First-principles data

crystal	symmetry	theory	remark	result
Ru2PdGa4	I4/mmm, no. 139	r2SCAN	-	mean Bader basin volume (Ru) 17.9 Å³; mean Bader basin volume (Pd) 17.0 Å³; mean Bader basin volume (Ga) 13.3 Å³
Au6Zn6Ga	P6/mmm, no. 191	r2SCAN	-	quadrupole coupling size (Ga) 6.79 MHz; highest NQR line (Ga) 3.39 MHz
RbZnCl3	Cmc21, no. 36	r2SCAN+rVV10	-	electron mass (along a) 0.39 m_e; electron mass (along b) 0.45 m_e; electron mass (along c) 0.48 m_e
Ag2CO2Br2	C2/m, no. 12	r2SCAN+rVV10	-	hole mass (along a) 1.3 m_e; hole mass (along b) 3.3 m_e
YCu2In	P63/mmc	r2SCAN	-	wavelength (dip in reflectance) 660 nm; reflectance (dip in reflectance) 36 %
Nb5Mo4Pd	P4/mmm, no. 123	r2SCAN	-	mean Bader basin volume (Nb) 15.0 Å³; mean Bader basin volume (Mo) 18.2 Å³; mean Bader basin volume (Pd) 19.4 Å³
LiTa3O8	Pmma	r2SCAN shifted to the HSE06 gap	-	refractive index at 589 nm (along a) 2.10; refractive index at 589 nm (along b) 2.30; refractive index at 589 nm (along c) 2.12
silver dicyanamide	P3121, no. 152	r2SCAN+rVV10	-	mean Bader basin volume (Ag) 20.0 Å³; mean Bader basin volume (C) 6.2 Å³; mean Bader basin volume (N) 15.9 Å³
rubidium disulfide	P-62m, no. 189	r2SCAN+rVV10 shifted to the HSE06 gap	-	onset of direct absorption at 1 per μm 3.65 eV; computed onset above band gap 0.98 eV; onset of direct absorption at 10 per μm 4.67 eV; direct absorption at 589 nm 0.00 per μm; efficiency of an ideal solar cell 0.5 μm thick by direct absorption 2.7 %
Au6AlBi	P4/mmm, no. 123	r2SCAN	-	colour CIELAB (L*) 87; colour CIELAB (a*) 1; colour CIELAB (b*) 6; colour CIELAB (C*) 6
KTaH2Cl8	P-1	r2SCAN+SOC	-	valence spin splitting 0.00 meV; valence spin splitting coefficient α 0.00 eV Å; conduction spin splitting 0.00 meV; conduction spin splitting coefficient α 0.00 eV Å
TlNiMo2O8	P-3m1, no. 164	r2SCAN+U	-	formation energy -1.6 eV/atom
BaMn(PO4)F2	P21/c	r2SCAN+U	-	elastic constant (C11) 135 GPa; elastic constant (C12) 47.3 GPa; elastic constant (C13) 89.3 GPa; elastic constant (C22) 111 GPa; elastic constant (C23) 57.4 GPa; elastic constant (C33) 123 GPa
AgGe2SiAs4	Fmm2, no. 42	r2SCAN	-	elastic constant (C44) 35.9 GPa; elastic constant (C55) 35.8 GPa; elastic constant (C66) 25.4 GPa
YCu8Zn3	P3m1	r2SCAN	-	interband ε2 (3 eV) 11; interband ε2 (5 eV) 6.1
Ca5Pt2	C2/c	r2SCAN	metallic, and in good metals electrons carry most of the heat	bulk over shear modulus 2.09; longitudinal sound speed 3.61 km/s; transverse sound speed 1.95 km/s; mean sound speed 2.18 km/s; Debye temperature 211 K; minimum lattice thermal conductivity 0.44 W/(m K)
TiCo3Ga2	P4/mmm	r2SCAN	-	electrons per atom (filled shells, Ti 3d) 2.9; band centre from the Fermi level (filled shells, Ti 3d) -2.72 eV; electrons per atom (filled shells, Co 3d) 7.9; band centre from the Fermi level (filled shells, Co 3d) -2.28 eV; electrons per atom (filled shells, Ga 4s) 1.1; band centre from the Fermi level (filled shells, Ga 4s) -7.71 eV
Y3IrPd2Al3	P-62m	r2SCAN	-	resistivity times mean free path along worst axis 30.3 ×10⁻¹⁶ Ω m²
Ti3Si	I-4	r2SCAN	-	electrons per atom (filled shells, Ti 3d) 2.9; band centre from the Fermi level (filled shells, Ti 3d) -1.16 eV; electrons per atom (filled shells, Si 3p) 3.3; band centre from the Fermi level (filled shells, Si 3p) -2.84 eV
ScCo3Zn9	C2/m, no. 12	r2SCAN	-	mean Bader basin volume (Sc) 11.8 Å³; mean Bader basin volume (Co) 13.3 Å³; mean Bader basin volume (Zn) 14.2 Å³
TaMnNi6	P4/mmm, no. 123	r2SCAN	-	volume 12 Å³/atom
Cu6NbWTe8	P-4m2, no. 115	r2SCAN+rVV10	-	sizes of spin moments (with spin-orbit coupling, W) 0.35 μB; net spin moment (with spin-orbit coupling) 0.67 μB per formula unit
C4H14Br2N2O	C2/c	r2SCAN+rVV10	-	hole mass (at 14° from the normal to the ab plane) 1.8 m_e; hole mass (at 14° from a) 14 m_e; hole mass (along b) 16 m_e
Ni2B	C2/m	r2SCAN	-	unscreened plasma energy of free electrons 4.25 eV; least unscreened plasma energy over polarisations 3.95 eV; lowest plasmon 22.43 eV; plasmonic quality −ε1/ε2 at 633 nm 0.26; sunlight absorbed by an opaque piece 38 %; daylight through a 10 nm film 24 %